First-principles data

Mn2ScSbO6 [P1], start: r²SCAN by spin-polarised G0W0@r²SCAN (with r²SCAN+U's spin-orbit coupling added) → r2SCAN+G0W0 band gap with SOC 3.45 eV, exchange splitting of the conduction band edge from G0W0 on top of r2SCAN including spin-orbit coupling 0.00 eV, spin-orbit-corrected offset of the lowest empty d level above EC in single-shot GW starting from r2SCAN 1.17 eV
Ga2Te3 [Cc], (13-3) surface by r²SCAN+rVV10 → surface energy γ 0.49 J/m²
As₂B₃P [Cc] by the study of doping limits (r²SCAN, against HSE06's band edges) → n-type doping limit below the CBM -0.31 eV, p-type pinning level E_pin − E_VBM -0.90 eV
Co₂S₃Se [Pm], face: (1 1 0) by the study of a magnetic slab (r²SCAN) → surface moment enhancement Δm of the element with the largest magnetic moment 0.03 μ_B